Computed values

Q: What does r2SCAN meta-GGA give for an O atom (bonded to 1 Ga and 2 Zn; 3.10 Å from the defect) at an O vacancy (charge +2; the missing O was bonded to 1 Ga and 3 Zn; nearest metals Zn at 2.4 Å, Zn at 2.5 Å, Zn at 2.6 Å, Ga at 2.7 Å and In at 3.1 Å) in a-In–Ga–Zn–O with cation ratio In:Ga:Zn = 3:2:1 (remark: not checked against measurements; a learned potential made the glass; without the cell's charged background, about 0.2 eV higher per unit of positive charge; with the core hole its sign may differ)?
A: The initial-state O 1s core-level shift (CLS) from the mean O binding energy in the defect-free film is 0.04 eV and the initial-state chemical shift of the O 1s XPS binding energy from the same atom's defect-free value is 0.32 eV.

Q: What does HSE06 hybrid DFT give for an interface-adjacent O vacancy for o-HfO₂(100) on a-SiO₂ (0.3 Å from interface 1, on the orthorhombic HfO₂ side) (remark: one site in one model; includes a wider rearrangement of the stack; this method missed its lab check)?
A: The (+2/0) charge transition level above the VBM of orthorhombic HfO₂ is 3.82 eV.

Task: estimate the one-shot HSE06 on r2SCAN+rVV10 orbitals and geometries result for an unsupported 6-cation-layer (001) slab cleaved from ferroelectric o-ZrO₂ (Pca21) ([001] polar axis, 1×2 in-plane cell, 2 × (OH⁻ added to the positive side, H⁺ to the negative side), 1 × Zr→Be substitution and 1 × O vacancy in each 53 Å² cell, dopants at mid-thickness) (remark: not checked against measurements; includes a rearrangement of a face).
Answer: incorporation energy per Be dopant from wurtzite BeO, with monoclinic ZrO₂ as by-product 1.203 eV per Be

Q: What does harmonic transition-state theory on rev-vdW-DF2 give for the elementary step Rh(acac)3* → Rh(CH₃C(O)CHC(CH₂)O)(acac)2* + H* on Rh(211) with 1.1 acac nm⁻² preadsorbed (1.78 nm² cell, acac: acetylacetonate) (remark: this method missed its lab check on clean surfaces' barriers; the barrier may be too high, as the path starts above the reactants' lowest state; any barrier to entering the layer is left out; may be too fast, as any rise to the separated fragments isn't counted)?
A: The log10 γ (reaction probability per gas-phase collision with the surface, no blocking by the layer, 300 °C) is 0.0.

Q: What does r2SCAN meta-GGA give for N replacing one Si atom near the interface of the HfO₂/Si(001) stack after H addition (distance from interface 1 1.8 Å, within Si, upper (001) face adjoining HfO₂) (remark: one site in one model; includes a wider rearrangement of the stack; its depth differs with its charge; not checked against measurements)?
A: The H binding energy at fixed charge state q = 0 (free-atom reference, positive = bound) is 4.79 eV, the E_bind (isolated H atom reference, EF = E_VBM(Si), > 0 if bound) is 3.75 eV, the binding energy relative to an isolated H atom with the Fermi level at Si midgap (positive = bound) is 3.37 eV and the energy gained on binding a free hydrogen atom when the Fermi level lies at the conduction band minimum of silicon is 2.99 eV.

Q: What does ωB97M-V//ωB97X-D3(BJ) give for gaseous SnMe3(NiPr2) (name: (diisopropylamido)trimethyltin) (remark: the ion is at best metastable)?
A: The fraction of the relaxed anion's excess-electron orbital outside the occupied free-atom shells is 6 % and the RMS radius of the excess-electron orbital in the relaxed anion is 2.4 Å.

Q: What does HSE06 on r2SCAN geometries give for an O atom (bonded to 2 Ga and 1 Zn; 3.29 Å from the defect) at interstitial H (charge -1; as H on metal; nearest metals Zn at 1.6 Å, Ga at 1.8 Å, Ga at 2.4 Å, Ga at 2.8 Å and Ga at 2.9 Å) in amorphous In-Ga-Zn oxide (In:Ga:Zn = 1:4:1) (remark: such values missed their lab check; a learned potential made the glass; usually not the lowest form at this charge; includes a lasting rearrangement of the glass)?
A: The oxygen-17 quadrupolar coupling C_Q is 2.13 MHz.

Q: What does RPBE//rev-vdW-DF2 give for adsorbed CHOH on Me-amd-precovered (3.1 nm⁻²) Ru(0001) (1.59 nm² cell, Me-amd: N,N'-dimethylacetamidinate) (remark: the same calculation in rev-vdW-DF2 missed its lab check on clean surfaces; an adsorbed state may be short-lived; the clean surface's cell may differ in width)?
A: The weakening of adsorption relative to the clean surface (positive if weaker) is 0.83 eV.

Task: estimate the binary-encounter-Bethe (BEB) theory on G0W0 levels//ωB97X-D3(BJ) result for gaseous Te(SiMe3)2 (name: bis(trimethylsilyl)tellurium) (remark: not checked against measurements).
Answer: electron energy at which the ionization cross section peaks 63 eV

Task: estimate the r2SCAN meta-GGA result for a platinum interstitial (Ptᵢ) in diamond-cubic germanium (charge-neutral).
Answer: Pt–Ge interatomic distance (6 closest Ge neighbours) 2.50 Å and Pt–Ge stretching force constant for the 6 nearest Ge neighbors 4.7 eV/Å²

Q: What does GGA-PBEsol give for Hf diffusion along the coincidence interface of Cu(111) with bcc Ta(110) (matched at 14:10 surface cells, rotated by 10.2°, Ta strained by 3.1% and -2.7%) (remark: the same calculation in r2SCAN missed its lab check; an idealized interface)?
A: The Arrhenius activation energy for diffusion along [1̄01], including any point-defect formation term is 1.79 eV, the Arrhenius activation energy for diffusion along [12̄1], including any point-defect formation term is 1.79 eV, the activation energy difference relative to bulk diffusion, along the easiest direction is 0.04 eV and the Qgb,min − Q_bulk + E_seg is -0.33 eV.

Q: What does r2SCAN+rVV10 give for XeF2 adsorbed on bare hexagonal La2O3(0001) (coverage 0.83 per nm², intact) (remark: at best metastable, as a reacted form is lower in r2SCAN+rVV10)?
A: The shortest F(adsorbate)-La(surface) bond length is 2.63 Å and the largest Xe-F bond length change upon adsorption is 0.046 Å.

Q: What does DD-PBE0 on HSE06 geometries give for Tc on Al's site in α-Al2O3 in R-3c (charge -1, spin 1/2, about C3 symmetry, nucleus: Al with 6 O at 1.85 to 2.00 Å, 3.54 Å from the atom with the most spin, mean of 3 alike) (remark: the isotropic part lacks core polarization)?
A: The isotropic hyperfine parameter a for ²⁷Al is 3.54 MHz and the ²⁷Al anisotropic hyperfine constant b (A∥ = a + 2b) is 0.65 MHz.

Q: What does B2GP-PLYP-D3(BJ)//ωB97X-D3(BJ) give for the gas-phase dissociative ionization e⁻ + Hf(SiH3)(NMe2)3 → Hf(SiH3)(NMe2)2 + NMe2⁺ (rearranged) + 2 e⁻ (remark: not checked against measurements)?
A: The thermodynamic threshold (T = 0 K) is 10.25 eV.

Q: What does binary-encounter-Bethe (BEB) theory on G0W0 levels//ωB97X-D3(BJ) give for gaseous ZrCp(OH)3 (name: (cyclopentadienyl)trihydroxozirconium) (remark: not checked against measurements)?
A: The total electron ionization (EI) cross-section maximum is 22.8 Å² and the electron energy at which the ionization cross section peaks is 79 eV.

Q: What does DD-r2SCAN give for Al on Zn's site next to a vacancy of Zn in InGaZnO4 in P2/m (with its cations ordered, net spin 1 μB at charge 0 and 0 μB at charge -1) (remark: one charge is never the lowest (negative U); such values missed their lab check)?
A: The vertical optical emission energy, conduction band to defect, charge 0 before capture is 1.02 eV, the E_abs for electron photoemission to the conduction band from q = -1 (vertical) is 3.67 eV, the Eem for hole capture at q = -1 (vertical, if radiative) is 0.41 eV and the Franck-Condon photoionization energy for hole release from charge 0 is 3.06 eV.